Task: estimate the r2SCAN result for In3GaAlN5 (R3m) ((10-10) biaxial strain, ε = +3%).
Answer: calculated band gap E_g 0.23 eV

Task: estimate the HSEsol result for GeC (P-6m2) ((0001) biaxial strain, ε = -2%).
Answer: calculated band gap E_g 1.08 eV

Q: What does DD-PBE0 give for MgZnGeSeS3 (P1)?
A: The calculated band gap E_g is 3.32 eV.

Task: estimate the HSE06 result for B4N2PAs (Pmm2).
Answer: calculated band gap E_g 0.83 eV

Q: What does HSE06 give for Y2ZrScP2 (Immm) (-1.6% biaxial strain in the (001) plane)?
A: The calculated band gap E_g is 0.00 eV.

Task: estimate the PBEsol+DMFT result for TaNiGe2 (P4/mmm).
Answer: calculated band gap E_g 0.00 eV

Task: estimate the HSE06 result for beta-TaNO (P2_1/c).
Answer: calculated band gap E_g 3.11 eV
In the lab, it shows a band gap of 2.5 eV (approximate value).

Q: What does HSE06 give for VFeO3 (R3) (remark: doubtful)?
A: The calculated band gap E_g is 1.90 eV.

Task: estimate the optB88-vdW result for Ag2CdGeS3Se (Cm).
Answer: calculated band gap E_g 0.28 eV

Task: estimate the PBEsol result for CaSO4 (I4_1/amd).
Answer: calculated band gap E_g 5.95 eV

Q: What does vdW-DF2 give for Ag2GeTe2S (Cmc2_1)?
A: The calculated band gap E_g is 0.00 eV.

Task: estimate the HSE06 result for SrLa2Zn3 (P4/mmm) (using the CaLa2Zn3 cell parameters).
Answer: calculated band gap E_g 0.00 eV